formula & symmetry & system & theory & remark & result \\
\hline
Bi2AgNi & P-3m1, trigonal & (11-20) surface, film thickness 12.9 Å & r²SCAN & doubtful & density of states within about 0.2 eV of the Fermi energy 0.420 states/eV per atom \\
Pd6MnMg & I4mm, tetragonal & (1 0 0) surface, film thickness 9.7 Å & HSE06 & - & density of states within about 0.2 eV of the Fermi energy 0.378 states/eV per atom; spin polarization near EF -37.24 %; maximum site-projected spin moment 4.520 μB \\
SnFeRuZr & F-43m, cubic & (1 1 0) surface, film thickness 11.1 Å & r²SCAN & doubtful & density of states within about 0.2 eV of the Fermi energy 0.634 states/eV per atom; spin polarization near EF -12.92 %; maximum site-projected spin moment 2.632 μB \\
Cu8Si & I4/mmm, tetragonal & - & HSE06 & - & density of states within about 0.2 eV of the Fermi energy 0.213 states/eV per atom \\